Calculated properties

Within HSE06, interstitial C near the SiO2/4H-SiC interfaces on both polar faces (model 3) (3.6 Å into the 4H-SiC from interface 2, the C face, (000-1), of 4H-SiC against SiO2, bonded to 1 C + 3 Si at charge +2, bonded to 1 C + 3 Si at charge -2) (remark: one site in one model; includes a wider rearrangement of the stack; its depth differs with its charge; this method missed its lab check; includes rebonding) is found to have an optical charge-transition level from charge 0 to -1, relative to the 4H-SiC VBM of 2.96 eV, a reorganisation energy released in charge state -1 after vertical charge transition from 0 of 1.32 eV, an optical charge-transition level from charge -1 to 0, relative to the 4H-SiC VBM of 0.30 eV, a reorganisation energy released in charge state 0 after vertical charge transition from -1 of 1.34 eV and a configuration coordinate displacement ΔQ for the 0/-1 transition of 17.5 amu^½ Å.

Within HSE06, an extra oxygen atom in an interstitial position near the Al2O3/SiC(0001) boundary (4H polytype) (5.0 Å into the 4H-SiC from interface 2, the C face, (000-1), of 4H-SiC against Al2O3, bonded to 1 C + 2 Si at charge +2, bonded to 3 Si at charge -2) (remark: one site in one model; involves a charge that breaks a bond of the interface's own; this method missed its lab check; includes rebonding) is found to have an optical charge-transition level from charge -1 to 0, relative to the 4H-SiC VBM of -0.05 eV, a reorganisation energy released in charge state 0 after vertical charge transition from -1 of 2.59 eV and a configuration coordinate displacement ΔQ for the 0/-1 transition of 14.1 amu^½ Å.